According to LAK on r²SCAN geometries, MgZnO2(Pmc21):Ge_Mg 12.5%, 2.6×10²¹ cm⁻³ (ordered alloy, periodic dopants in charge state q = 0, undoped lattice parameters from r2SCAN, w/o SOC) (remark: not checked against measurements; the host is distorted throughout the cell; the conduction band edge is ill-defined) has a doping-induced energy shift of the bottom level of the split CB edge manifold of -1.831 eV, a spectral weight of the lowest sublevel of the split CBM of 34 %, a doping-induced shift of the second-lowest level of the split conduction band edge of 0.822 eV and a spectral weight carried by the second-lowest level arising from the conduction-band-edge splitting of 59 %.
At the G0W0@ωB97X-D3(BJ)//ωB97X-D3(BJ) level, gaseous SbO(OH) (name: hydroxooxoantimony) shows a BE of occupied level 1 (levels counted from the highest, degeneracies grouped) of 10.3 eV.